Computed values

RPBE//rev-vdW-DF2 run on the reaction Mo(N(CH3)2)2* → Mo(CH3NCH2)(N(CH3)2)* + H* on Mo/Si-terminated tetragonal MoSi2(110) (remark: the barrier may be too low, as DFT didn't follow the whole path) finished: activation barrier from the adsorbed reactant = 0.73 eV
optB88-vdW//rev-vdW-DF2 run on the reaction Ni(tmeda)Cl2* → Ni(CH3N(CH2)CH2CH2N(CH3)CH3)Cl2* + H* on Al/Ni-terminated NiAl(110) precovered with 21.9 Ni per nm², 1.64 nm² cell, tmeda: tetramethylethylenediamine (remark: the same calculation in rev-vdW-DF2 missed its lab check on clean surfaces' barriers; the program warned about an electronic state; an adsorbed state may be short-lived) finished: activation barrier from the adsorbed reactant = 0.81 eV
RPBE//rev-vdW-DF2 run on RuCl4* dissociation to RuCl3* + Cl* on H/Ru(0001) with 11.8 H atoms/nm², lateral cell area: 1.02 nm² finished: activation barrier from the adsorbed reactant = 0.10 eV, energy of the transition state relative to the gas-phase reactant = -1.53 eV, energy of the transition state less that on the clean surface, both relative to the gas = 2.09 eV
rev-vdW-DF2 run on surface step CH2NH2* → CH2* + NH2* on aluminum/copper-terminated θ-CuAl2(101) (remark: this method missed its lab check) finished: activation barrier from the adsorbed reactant = 1.31 eV